| Crystal | Symmetry | Theory | Result |
|---|---|---|---|
| orthorhombic Hf3Ni3Ga | Cmcm | r2SCAN+rVV10 | max. eigenvalue of the ω_p tensor 4.84 eV; largest plasma frequency divided by the smallest 1.93 |
| rhombohedral SrCu2Ga | R-3m | r2SCAN+rVV10 | max. eigenvalue of the ω_p tensor 6.91 eV; range of the plasma energy ħω_p over all directions (highest minus lowest) 4.47 eV |
| Lu7Zr3Sb7 | P4/nmm | r2SCAN+rVV10 | max. eigenvalue of the ω_p tensor 2.87 eV; intermediate-to-minimum plasma frequency ratio 5.5 |
| hexagonal Hf6CoTe2 | P-62m | r2SCAN+rVV10 | max. eigenvalue of the ω_p tensor 5.57 eV; range of the plasma energy ħω_p over all directions (highest minus lowest) 4.24 eV |
| tetragonal KPdH2 | P4/mmm | r2SCAN+rVV10 | max. eigenvalue of the ω_p tensor 6.23 eV; range of the plasma energy ħω_p over all directions (highest minus lowest) 4.66 eV |
| Zr2AsTe2 | R-3m | r2SCAN+rVV10 | max. eigenvalue of the ω_p tensor 4.24 eV; plasma frequency averaged over directions in the layer plane 4.24 eV |
| orthorhombic Ca3Tl5 | Cmcm | r2SCAN+rVV10 | max. eigenvalue of the ω_p tensor 3.40 eV; range of the plasma energy ħω_p over all directions (highest minus lowest) 0.09 eV |
| trigonal La3H7 | P-3m1 | r2SCAN+rVV10 | max. eigenvalue of the ω_p tensor 3.03 eV; range of the plasma energy ħω_p over all directions (highest minus lowest) 1.45 eV |
| Zr2SnN | P63/mmc | r2SCAN+rVV10 | max. eigenvalue of the ω_p tensor 6.15 eV; range of the plasma energy ħω_p over all directions (highest minus lowest) 3.03 eV |
| hexagonal NdNiSb | P63/mmc | r2SCAN+rVV10 | max. eigenvalue of the ω_p tensor 3.10 eV; range of the plasma energy ħω_p over all directions (highest minus lowest) 1.16 eV |
| hexagonal Li4IrPdPt2 | P-6m2 | r2SCAN+rVV10 | max. eigenvalue of the ω_p tensor 8.08 eV; range of the plasma energy ħω_p over all directions (highest minus lowest) 6.94 eV |
| orthorhombic YRhGa2 | Cmcm | r2SCAN+rVV10 | max. eigenvalue of the ω_p tensor 5.22 eV; range of the plasma energy ħω_p over all directions (highest minus lowest) 0.82 eV |
| tetragonal Hf2In5 | P4/mbm | r2SCAN+rVV10 | max. eigenvalue of the ω_p tensor 4.95 eV; range of the plasma energy ħω_p over all directions (highest minus lowest) 2.71 eV |
| orthorhombic TaNb5Te4 | Cmmm | r2SCAN+rVV10 | max. eigenvalue of the ω_p tensor 4.93 eV; range of the plasma energy ħω_p over all directions (highest minus lowest) 3.47 eV |
| Ni8Bi8SI | P4 | r2SCAN+rVV10 | max. eigenvalue of the ω_p tensor 3.62 eV; range of the plasma energy ħω_p over all directions (highest minus lowest) 2.02 eV |
| Ca2Au2SiAs | P-6m2 | r2SCAN+rVV10 | max. eigenvalue of the ω_p tensor 4.89 eV; range of the plasma energy ħω_p over all directions (highest minus lowest) 3.41 eV |